[HSE06 on r2SCAN geometries] amorphous InGaZnO4 (cooled at 270 K/ps), In atom (neighbours O at 2.04, 2.13 and 2.26 Å; nearest metal Ga at 3.26 Å; 3.55 Å from the defect) with the most spin in its sphere at an O vacancy holding one H (charge 0; as H on metal; the missing O was bonded to 2 In, 1 Ga and 1 Zn; nearest metals Ga at 1.8 Å, Zn at 1.8 Å, In at 2.3 Å, In at 3.5 Å and In at 3.6 Å) (remark: not checked against measurements; a learned potential made the glass; this method's Ga and In couplings were 30 to 70% too small in two measured radicals; the isotropic part lacks core polarization; this form is never the stable one in HSE06): Fermi contact term for ¹¹⁵In = 4895 MHz, principal value of A(¹¹⁵In) with the smallest magnitude = 4797 MHz, intermediate-magnitude principal value of the ¹¹⁵In hyperfine tensor = 4800 MHz, ¹¹⁵In A-tensor principal value (largest by absolute value) = 5087 MHz